{"formula": "Na3SrYSe4", "sg": "P-43m, no. 215", "xc": "DFT-r2SCAN", "effective mass of electrons [m₀]": 0.40}
{"formula": "Ti2SnO6", "sg": "C2, no. 5", "case": "(001) biaxial strain, ε = +1%", "xc": "DFT-PBEsol", "remark": "doubtful", "effective mass of electrons [m₀]": 2.28}
{"formula": "YScAl4N6", "sg": "Cm, no. 8", "case": "(001) biaxial strain, ε = +1.5%", "xc": "SCAN", "effective mass of electrons [m₀]": 0.43}
{"formula": "ordered PbZr0.6Ti0.4O3", "sg": "R3m, no. 160", "case": "(0001) biaxial strain, ε = -1.2%", "xc": "DFT (LDA)", "remark": "doubtful", "effective mass of electrons [m₀]": 2.12}
{"formula": "ordered In0.75Ga0.25Se", "sg": "P3m1, no. 156", "case": "+0.5% [0001] uniaxial strain", "xc": "PBE+D3", "effective mass of electrons [m₀]": 0.08}
{"formula": "ordered W0.75Mo0.25Se1.5Te0.5", "sg": "Pmm2, no. 25", "case": "-2% [001] uniaxial strain", "xc": "PBE+D3(BJ)", "remark": "doubtful: the k-points may have missed a band edge, or a crossing of bands", "effective mass of electrons [m₀]": 0.61}
{"formula": "Cs2PbSnI6", "sg": "P4/m, no. 83", "case": "(001) biaxial strain, ε = -2%", "xc": "DFT-PBEsol", "effective mass of electrons [m₀]": 0.13}
{"formula": "Sc2Ga2SiO8", "sg": "C2/m, no. 12", "xc": "DFT-PBEsol", "effective mass of electrons [m₀]": 0.46}
{"formula": "ordered Ga0.625Al0.375Se", "sg": "P3m1, no. 156", "case": "(0001) biaxial strain, ε = -2%", "xc": "r2SCAN+rVV10", "effective mass of electrons [m₀]": 0.60}
{"formula": "MgIn2HfO6", "sg": "P-3m1, no. 164", "case": "+0.75% [11-20] uniaxial strain", "xc": "r2SCAN+D3(BJ)-ATM", "effective mass of electrons [m₀]": 0.33}
{"formula": "CrNbO4 (chromium orthoniobate)", "sg": "Cmcm, no. 63", "case": "lattice fixed to that of CrVO4", "xc": "DFT-r2SCAN", "effective mass of electrons [m₀]": 0.82}
{"formula": "ordered Ge1.5Si1.5N4", "sg": "Pm, no. 6", "xc": "revPBE", "effective mass of electrons [m₀]": 0.44}
{"formula": "Li2ZrSeO6", "sg": "R3, no. 146", "xc": "DFT-r2SCAN", "effective mass of electrons [m₀]": 0.81}
{"formula": "CsAuSe", "sg": "Cmcm, no. 63", "case": "(001) biaxial strain, ε = +2.25%", "xc": "DFT-r2SCAN", "effective mass of electrons [m₀]": 0.38}
{"formula": "LaCuOS (lanthanum copper oxysulfide)", "sg": "P4/nmm, no. 129", "xc": "DFT-r2SCAN", "effective mass of electrons [m₀]": 0.61}
{"formula": "1:2 ordered perovskite barium magnesium niobium oxide", "case": "-3.6% strain along [0001], no Poisson relaxation", "xc": "r2SCAN+rVV10", "effective mass of electrons [m₀]": 0.73}
{"formula": "ordered Ga0.2Al0.8As", "sg": "R3m, no. 160", "xc": "DFT (LDA)", "effective mass of electrons [m₀]": 0.10}
{"formula": "Ga5InN6", "sg": "P3m1, no. 156", "case": "(0001) biaxial strain, ε = +0.5%", "xc": "DFT-r2SCAN", "effective mass of electrons [m₀]": 0.16}
{"formula": "AgHgAsS3", "sg": "Cc, no. 9", "case": "(001) biaxial strain, ε = -4.5%", "xc": "DFT-r2SCAN", "effective mass of electrons [m₀]": 1.28}
{"formula": "MnZnS2", "sg": "Cm, no. 8", "case": "(001) biaxial strain, ε∥ = +1.5%, ε⊥ = 0", "xc": "DFT-PBEsol", "remark": "doubtful", "effective mass of electrons [m₀]": 1.96}
{"formula": "ordered Ga0.875Al0.125P0.375As0.625", "sg": "Cm, no. 8", "xc": "PBE+D3(BJ)", "effective mass of electrons [m₀]": 0.06}
{"formula": "HfGeSi2O8", "sg": "Pmmm", "xc": "DFT-PBEsol", "effective mass of electrons [m₀]": 0.52}
{"formula": "Sr2HfZrO6", "sg": "I4/m", "xc": "PW91", "effective mass of electrons [m₀]": 0.65}
{"formula": "GaAl4P5", "sg": "Imm2", "case": "-1% uniaxial strain along [010]", "xc": "DFT-PBE", "remark": "doubtful", "effective mass of electrons [m₀]": 0.34}